- tetragonal ordered Sn₀.₂₅Si₀.₇₅O₂ (P4̄, #81): r²SCAN-L (remark: doubtful) hole effective mass (harmonic mean over directions) 5.352 m_0